* YMo<sub>5</sub> [P2<sub>1</sub>/c, monoclinic]: r2SCAN density 8.68 g/cm³, energy above competing phases 55 meV/atom, cohesive energy 5.32 eV/atom, states at Fermi level 0.69 per eV per atom
* AgNiFeHfO<sub>5</sub> [Pmn2<sub>1</sub>, orthorhombic]: r2SCAN+U volume 12.3 Å³ per atom
* H<sub>2</sub>Si<sub>2</sub>CO<sub>3</sub> [R3m, rhombohedral]: r2SCAN+rVV10 density 1.78 g/cm³, energy above competing phases 42 meV/atom, cohesive energy 5.62 eV/atom
* HfTi<sub>2</sub>O<sub>5</sub> [C2/m, monoclinic]: r2SCAN+U volume 12.2 Å³ per atom
* ScRh<sub>3</sub>O<sub>6</sub> [R3, rhombohedral]: r2SCAN formation energy -1.61 eV per atom
* ScTi<sub>9</sub>Te<sub>12</sub> [C2/m, monoclinic]: PBEsol density 6.61 g/cm³, energy above competing phases 66 meV/atom, states at Fermi level 0.64 per eV per atom
* ScNb2Pd [P4/mmm]: r2SCAN formation energy -0.20 eV per atom
* Na<sub>2</sub>Fe<sub>2</sub>F<sub>7</sub> [Imma, orthorhombic]: r2SCAN+U largest atomic moment 4.07 μB, magnetisation 0.08 T, lead of parallel spins over the best other order -35 meV per magnetic atom [measured: Na2Fe2F7 (phase not stated): saturation moment per atom = 0.0682 μB (spontaneous moment, extrapolated to 0 K, magnetisation)]
* MgSn2P2 [P-3m1]: r2SCAN+rVV10 volume 22.2 Å³ per atom
* Al<sub>2</sub>O<sub>3</sub> [C2/c, monoclinic]: r2SCAN computed band gap 5.35 eV [measured: Al2O3 (phase not stated): band gap = 8.8 eV]
* Ca3CrO4 [Pmmm]: r2SCAN formation energy -2.86 eV per atom
* OsSbO<sub>4</sub> [P2<sub>1</sub>/m, monoclinic]: r2SCAN bulk modulus 123 GPa
* NiPd<sub>5</sub> [C2/m, monoclinic], double counting: fixed, bands: pbesol, kelvin: 600: PBEsol+DMFT at 600 K with a fixed double counting magnetic ions' share of the states at the poorer edge of the gap by DMFT, taken as 0 if there is no gap or a wide band sets it 0.00 %
* MnFeSe2I [R3m]: r2SCAN+rVV10 net magnetic moment 0.00 μB per atom
* Sb<sub>2</sub>S<sub>3</sub> [P2<sub>1</sub>/m, monoclinic], NSP calculation: r2SCAN+rVV10 density 4.51 g/cm³, cohesive energy 3.26 eV/atom [measured: Sb2S3 (Pnma): cohesive energy = 3.12 eV per atom (heats of formation); Sb2S3 (black, Pnma): density = 4.6 g/cm³ (298 K)]
* Mg<sub>3</sub>MnCoNi [F-43m, cubic], (110) surface: r2SCAN surface energy 1.42 J/m²